Computed values

r2SCAN+rVV10 run on CsCd3Br7 (C2/m) finished: formation energy = -1.18 eV per atom
DFT-HSE06 run on VNaIO6 (P312) finished: computed least direct gap = 2.89 eV, computed band gap with spin-orbit coupling = 2.80 eV
r2SCAN+rVV10 run on C8H16Cl2CuHg2N8 (P-1) finished: electron mass (along [1−10]) = 11 m_e
DFT-r2SCAN run on Rh4CoCr3 (I4/mmm) finished: mean Bader charge (Cr) = 0.85 e, mean Bader charge (Co) = 0.23 e, mean Bader charge (Rh) = -0.70 e
DFT-r2SCAN run on TiPd3Au (P-1) finished: field gradient Vzz (Ti) = -1.29 ×10²¹ V/m², field gradient's asymmetry (Ti) = 0.53, quadrupole coupling size (Ti) = 7.71 MHz, highest NQR line (Ti) = 1.60 MHz
DFT-r2SCAN run on ScCuCaS3 (Cmcm) finished: formation energy = -1.81 eV per atom
r2SCAN+rVV10 shifted to the HSE06 gap run on brannerite-type magnesium metavanadate finished: refractive index at 589 nm (nearly perpendicular to the ab plane) = 2.04, refractive index at 589 nm (along b) = 2.12, refractive index at 589 nm (at 4° from a) = 2.27
DFT-r2SCAN run on Sn3Ge (P-4m2) finished: computed band gap = 0.00 eV
DFT-r2SCAN run on Ru3FeSc2 (R-3m) finished: reflectance (450 nm) = 62 %, reflectance (550 nm) = 67 %, reflectance (633 nm) = 69 %, reflectance (650 nm) = 69 %
DFT-r2SCAN run on Zr3Ru2Rh (P4/mmm) finished: elastic constant (C11) = 305 GPa, elastic constant (C12) = 124 GPa, elastic constant (C13) = 135 GPa, elastic constant (C33) = 285 GPa, elastic constant (C44) = 59.0 GPa, elastic constant (C66) = 59.8 GPa
r2SCAN+rVV10 shifted to the HSE06 gap run on C9H16N2O7S (P21) finished: refractive index at 589 nm (nearly perpendicular to the ab plane) = 1.57, refractive index at 589 nm (along b) = 1.64, refractive index at 589 nm (at 4° from a) = 1.65
r2SCAN+rVV10 shifted to the HSE06 gap run on BaAsSe2F (P-1) finished: refractive index at 589 nm (at 48° from b) = 2.47, refractive index at 589 nm (at 42° from b) = 2.51, refractive index at 589 nm (at 20° from a) = 2.91
DFT-r2SCAN run on ScRu2Sb (Fm-3m) finished: volume = 16.0 Å³ per atom
DFT-r2SCAN run on HoRh3C (Pm-3m) finished: elastic constant (C11) = 337 GPa, elastic constant (C12) = 159 GPa, elastic constant (C44) = 82.5 GPa
DFT-r2SCAN run on RuTa5 (P4/mmm) finished: electrons per atom (filled shells, Ta 5d) = 4.0, band centre from the Fermi level (filled shells, Ta 5d) = -2.10 eV, electrons per atom (filled shells, Ru 4d) = 7.3, band centre from the Fermi level (filled shells, Ru 4d) = -3.17 eV
r2SCAN+rVV10 run on C4H5N3O4S (P21/c) finished: hole mass (at 3° from a) = 1.6 m_e, hole mass (at 3° from the normal to the ab plane) = 22 m_e, hole mass (along b) = 23 m_e